r²SCAN+rVV10 run on Ca3Sb2 (#62) finished: shortest Ca–Sb distance = 3.08 angstrom
r²SCAN + spin-orbit coupling run on VFe2Ir (#123) finished: magnetocrystalline anisotropy coefficient = -5.75 MJ/m³, MCA energy = -0.61 meV per magnetic atom, net spin magnetization = 0.85 T
r2SCAN meta-GGA run on Y6Ru5Zn (Immm) finished: imaginary part of the interband dielectric function at 3 eV = 11, imaginary part of the interband dielectric function at 5 eV = 9.1
r2SCAN meta-GGA run on CsAgPbF6 (#149) finished: lead 6p occupation number per atom = 0.7, occupied Pb 6p band centre relative to the VBM = -4.84 eV, fluorine 2p occupation number per atom = 5.6, occupied F 2p band centre relative to the VBM = -3.54 eV